Calculated properties

Au3GeSb [P-1], (100) face, 8.5-Å-thick slab / HSEsol / theoretical bandgap: 0.00 eV
Ti4TaRu3Al2 [P4mm], Ru_Al (q = 0) (next to 4 Al, 2 Ru and 8 Ti), 40-atom host supercell, chemical potentials taken from the elemental phases / DFT-PBEsol / formation enthalpy: -0.86 eV
CaY3Pt8 [P3m1], Cu_Pt (site 2 of 4), 1 in every 24 substituted / DFT-HSE06 / density of states within about 0.4 eV of the Fermi energy: 0.433 states/eV per atom
BiAlB2O6 [C2] / DFT-PBEsol / volume per atom: 14.1 A^3/atom
RbBrF6 [R-3m], (11-20) face, 11.7-Å-thick slab / DFT-r2SCAN / E_surf: 0.10 J m⁻²
KOsOBr4, Ba_K in a sheet, 1 in every 4 substituted / rMGGAC / work function φ: 6.70 eV
BaIr2GaSn [P4/nmm], (100) face, 6.6-Å-thick slab / WC / density of states within about 0.2 eV of the Fermi energy: 0.596 states/eV per atom
Hf3Si2 [P4/mbm], Sn_Si, 1 in every 12 substituted / SevenNet-0 (machine-learned potential) / substitution energy: 1.39 eV
TaW3S5Te3 [Pm], Br substituting for S (site 2 of 5), 1 in 10 / DFT-HSE06 / density of states within about 0.4 eV of the Fermi energy: 0.259 states/eV per atom
Mn3Fe3Pt2Ni4 [P2/m], Ni_Mn (q = 0) (next to 4 Mn, 4 Ni and 4 Pt), calculated in a cell of 36 atoms / DFT-r2SCAN / density of states within about 0.4 eV of the Fermi energy: 0.579 states/eV per atom / spin polarization near the Fermi level: -36.20 % / total magnetization of the cell: 49.97 μ_B / largest atomic spin magnetic moment: 3.730 μ_B
Hf3Pt2PdZnIn2 [Amm2], (010) surface, 19.3 Å film / HSE03 / work function φ: 4.31 eV
Rb2KAs [P63/mmc] / SevenNet-0 (machine-learned potential) / arithmetic mean of the Voigt and Reuss shear moduli: 7.22 GPa / aggregate Young's modulus Y (VRH): 17.94 GPa / C11: 20.38 GPa / C12: 6.86 GPa / C13: 7.14 GPa / C33: 21.17 GPa
MgAuF5 [P-1], Fe_Mg, 1 in every 4 substituted / DFT-HSE06 / theoretical gap between the highest occupied and lowest unoccupied levels: 1.937 eV / total magnetization of the cell: 4 μ_B / largest atomic spin magnetic moment: 4.221 μ_B
BaFe2Al9 [P6/mmm], C_i (q = 0), calculated in a cell of 24 atoms / DFT-PBEsol / greatest distance moved by any host atom: 0.331 Å
SrMg2Zn2 [I4/mmm], V_Zn (q = 0), 25-atom host supercell, chemical potentials taken from the elemental phases / r2SCAN+SOC (remark: doubtful: it includes the strain energy of another functional's geometry) / formation enthalpy: 0.84 eV
Ca2TiPb3O10 [P-1] / DFT-HSE06 / theoretical bandgap: 1.93 eV
BaSc2ZrO6 [Pmn21], Y_Ba, 1 in every 4 substituted / r2SCAN+rVV10 / theoretical width of the largest electronic gap close to E_F: 3.570 eV / theoretical gap between the highest occupied and lowest unoccupied levels: 0.754 eV
BaLaAu4, (11-20) film, about 7 Å thick (on the ordered crystal's own axes) / mTASK / work function φ: 2.47 eV
Rh3In4 [R-3m] / PET-OMAD-S (machine-learned potential) / arithmetic mean of the Voigt and Reuss shear moduli: 49.17 GPa / aggregate Young's modulus Y (VRH): 131.1 GPa / C11: 205.0 GPa / C12: 105.8 GPa / C13: 87.92 GPa / C33: 207.3 GPa
Sn2PtS5Se, V_Sn (q = 0) (next to 5 S and 1 Se) in a sheet, calculated in a cell of 27 atoms / DFT-r2SCAN / theoretical width of the largest electronic gap close to E_F: 0.668 eV / theoretical gap between the highest occupied and lowest unoccupied levels: 0.668 eV
YMn6Ge6 [P6/mmm] / DFT (LDA) / magnetization M: 0.92 μB/atom
Ti2NbPd8 [C2/m], (100) face, 13.2-Å-thick slab / DFT-PBEsol / theoretical bandgap: 0.00 eV
Y6Pt13Ga4 [Im-3m], Ir_Pt (6-fold site), 1 in every 26 substituted / DFT-PBEsol / density of states within about 0.4 eV of the Fermi energy: 0.343 states/eV per atom
Mg6PtIn2 [P31m], Cd_In, 1 in every 12 substituted / PET-OMAD-S (machine-learned potential) / substitution energy: 0.09 eV